Computed values

## N2H4* + I* → NH2NH* + HI* on Cu(111)
optB88-vdW//rev-vdW-DF2 results
remark: the same calculation in rev-vdW-DF2 missed its lab check; the path's real top is probably higher; a lower minimum lies just before the saddle; only an estimate, as no saddle converged
activation energy relative to the separately adsorbed reactants: 1.74 eV

## bare h-La2O3(0001) slab, ligand transfer O* + Hacac → O-H* + acac*, which hands acac to a top La atom (originally bonded to 6 O), 1.20 nm² cell
HSE06-D3(BJ)//r2SCAN+rVV10 results
remark: not checked against measurements
intrinsic barrier from the adsorbed state: 0.01 eV
saddle-point energy relative to the separated reactants: -1.19 eV
reverse activation energy: 0.86 eV
effective activation energy Ea,eff (largest uphill climb from any state to a later one): 0.01 eV